Computed values

According to LDA, the (010) surface of Ni2GaAs [Pmn21] (10.9 Å film) has a workfunction of 4.50 eV.

At the LDA (VWN) level, the (001) surface plane of MoFe2B4 [Immm, orthorhombic] (18.8 Å slab) (remark: doubtful: it includes the strain energy of another functional's geometry) shows a surface formation energy of 3.08 J/m².